crystal & space group & system & theory & remark & result \\
\hline
α-quartz SiO2 & P3221 & Ge on Si's site next to interstitial H, charge 0, spin 1/2, about C1 symmetry, nucleus: O with 1 Si at 1.62 Å and 1 Ge at 1.76 Å, 1.76 Å from the atom with the most spin & r²SCAN on HSE06 geometries & this charge is never the stable one; in a test radical the isotropic part was over 25% off the all-electron value & isotropic ¹⁷O hyperfine coupling a -58.1 MHz; axial ¹⁷O hyperfine coupling b (A∥ = a + 2b) -21.9 MHz \\
monoclinic HfO2 & P21/c, No. 14 & defect pair of an aluminum substitutional on hafnium and the hydrogen interstitial, charge -1, spin 1/2, about C1 symmetry, nucleus: O with 4 Hf at 2.12 to 2.28 Å, 2.16 Å from the atom with the most spin & PBEsol on HSE06 geometries & this charge is never the stable one & isotropic ¹⁷O hyperfine coupling a -0.50 MHz; axial ¹⁷O hyperfine coupling b (A∥ = a + 2b) -5.66 MHz; net spin on the atom (in its Voronoi cell) 0.074 electrons \\